First-principles data

compound  space group  case  lab value  functional  remark  result
BiSbTe3  -  sheet, bilayer, 180° twist, Te on top of Te  -  HSE06  doubtful  ionization energy 5.13 eV
InAlGaN3  #25  2/2 superlattice  -  PBEsol+D3(BJ)  doubtful: it includes the strain energy of another functional's geometry  formation energy -0.68 eV/atom
ε-TiH2  -  -  TiH2 (phase not stated): band gap = 0 eV (a metal, no gap)  PBEsol  -  computed band gap 0.00 eV
PtPdTe2SeS  #6  2/2 superlattice  -  optB88-vdW  -  density of states within about 0.4 eV of the Fermi level 0.400 states/eV per atom
Cd3ZnS2TeSe  Pm  2 + 2 superlattice  -  PBE  doubtful: the gap is so narrow that the bands may be inverted  mean electron effective mass 0.08 m_e
Ti2TaNbCu2Ru2  #47  1/1 superlattice  -  rSCAN  doubtful: it includes the strain energy of another functional's geometry  formation energy -0.24 eV/atom
Bi2AlRuO6  R3  2 + 2 superlattice  -  r2SCAN  -  net magnetic moment 0.10 μB/atom
ZrTaN2  C2/m  -  -  r2SCAN  -  mean distance from Ta to its 6 nearest neighbours 2.219 Å
Y2AlGaN4  P3m1  2 + 2 superlattice  -  PET-MAD-S 1.6 (machine-learned potential)  -  volume 14.6 Å³/atom
In3AlP2Sb2  #25  -  -  PBEsol  -  formation energy -0.13 eV/atom
KTlTeCl6  #166  2/2 superlattice  -  HSE06  -  computed band gap 3.06 eV
YTlOSe  Pmm2  -  -  PBE  -  computed band gap 0.52 eV
hcp Li  P63/mmc  -  Li (bcc, Im-3m): band gap = 0 eV (a metal, no gap)  PBE  -  computed band gap 0.00 eV
ScTlSeS  #10  1/1 superlattice  -  PBEsol  -  mean electron effective mass 0.82 m_e
ideal β-cristobalite SiO2  -  -  SiO2 (amorphous): electron mass = 0.5 m_e (film, tunnelling effective mass, thermally grown thin oxide, Fowler-Nordheim tunnelling)  r2SCAN  -  mean electron effective mass 0.60 m_e
ordered Si0.5Sn0.25Ge0.25  #25  2/2 superlattice  -  PBEsol  -  mean distance from Sn to its 4 nearest neighbours 2.609 Å